First-principles data

Sr2Ag3AlSn4 [C222], K substituting for Sr, 1 in 6
functional: SOGGA
remark: doubtful: it includes the strain energy of another functional's geometry
energy of substitution: 1.46 eV